HSE06 hybrid DFT run on HfHgPd (P4/nmm) (remark: without LO-TO splitting) finished: highest phonon wavenumber at q = 0 (without LO–TO splitting) = 170 cm-1
DFT (PBEsol) run on strontium aluminum niobate (I4/m), +1.2% uniaxial strain along [110] (remark: without LO-TO splitting) finished: highest phonon wavenumber at q = 0 (without LO–TO splitting) = 832 cm-1
HSE06 hybrid DFT run on zinc-blende magnesium sulfide finished: calculated VBM–CBM gap = 4.52 eV
BEEF-vdW run on cupric oxide (P4₂/mmc) finished: bulk resistivity × MFP, basal plane = 17.38 10⁻¹⁶ Ω m², product of resistivity and electron mean free path along the c direction = 8.576 10⁻¹⁶ Ω m²
HSE06 hybrid DFT run on Cd4Hg2Se2TeS3 (C2), at 4 GPa finished: frequency of the lowest Γ-point optical mode (negative values denote imaginary frequencies) = 14.50 cm-1
DFT (PBEsol) run on aluminum diboride (P6/mmm) finished: mean free path of electrons at 300 K = 29.13 nm
OFR2 run on Co3NiCu8 (P-3m1) finished: electronic density of states near the Fermi level (within about 0.4 eV) = 0.677 states/eV per atom, spin polarization around the Fermi energy = -47.76 %, highest spin moment of any atom = 1.674 μ_B
DFT (PBEsol) run on Ca3PbF8 (Pm-3m) finished: cell volume per atom = 14.2 Å³/atom
DFT (PBEsol) run on Sc3PdO (I4/mcm) finished: frequency of the lowest Γ-point optical mode (negative values denote imaginary frequencies) = -50.50 cm-1
r²SCAN+SOC run on MoS₃SnTe (P3m1) finished: calculated VBM–CBM gap = 0.00 eV
HSE06 hybrid DFT run on InAl3Sb2P2 (P3m1) finished: calculated VBM–CBM gap = 0.82 eV
PET-MAD-S 1.6 (machine-learned potential) run on AgLi₂Y₃ (P4/mmm) finished: formation energy = -0.05 eV per atom